First-principles data

formula  symmetry  functional  remark  result
KScGeCl6  P-31c  r²SCAN+rVV10  -  calculated direct band gap 3.44 eV
La3Au2  P4/mbm  r²SCAN  -  density of states at the Fermi level with spin-orbit coupling 1.05 per eV per atom
Sc4HfCu5  P4/mmm  r²SCAN  -  magnetisation μ0M 0.024 T; spin polarization ratio at the Fermi level 7 %
Mg2O(SO4)  C2/m  r²SCAN  -  modulus of rigidity (G) 36.2 GPa; Young modulus 91.5 GPa; Poisson ratio 0.26; ρ_calc 2.64 g/cc; modulus of hydrostatic compression 51.3 GPa; elastic anisotropy index Aᵁ 3.4
Ca2Au2ZnIn3  Cm  r²SCAN  -  abs. cross section per particle volume (small sphere in water, 400–700 nm) 14 μm²/μm³; abs. cross section per particle volume (small sphere in water, 700–1350 nm) 5.5 μm²/μm³
YPd5Au2  I4/mmm  r²SCAN  -  modulus of rigidity (G) 46.2 GPa; Young modulus 126 GPa; Poisson ratio 0.36; ρ_calc 12.6 g/cc; modulus of hydrostatic compression 149 GPa; elastic anisotropy index Aᵁ 1.2
NaHg2InS4  I-42m  r²SCAN+rVV10  -  mean energy of the filled sulfur 3p states measured from the valence band edge -2.03 eV
Pd3Ga2S2  R-3m  r²SCAN  metallic, and in good metals electrons carry most of the heat  K/G 2.99; longitudinal speed of sound 4.11 km s⁻¹; transverse elastic wave velocity vt 1.98 km s⁻¹; average elastic wave velocity vm 2.22 km s⁻¹; Debye characteristic temperature 257 K; κph,min 0.68 W/mK
LiCuV4O12  C2  r²SCAN  -  E above hull 47 meV atom⁻¹; cohesive energy of the solid 5.44 eV atom⁻¹; ρ_calc 3.33 g/cc
TiRhZn2  F-43m  r²SCAN  -  perceptual lightness L* 78; a* value 2; CIE 1976 b* coordinate -3; C*ab 3
CaAg2(SeO3)2  C2/m  r²SCAN  -  slope of Eg versus pressure 74.7 meV/GPa; calculated volume deformation potential of the band gap aV -4.31 eV; calculated volume deformation potential of the minimum direct band gap -4.81 eV; modulus of hydrostatic compression 57.7 GPa
ordered Ba0.75Sr0.1875Ca0.0625  P4/mmm  r²SCAN  -  elastic constant C11 14.8 GPa; elastic constant C12 5.4 GPa; elastic constant C13 9.1 GPa; elastic constant C33 10.9 GPa; elastic constant C44 9.5 GPa; elastic constant C66 3.0 GPa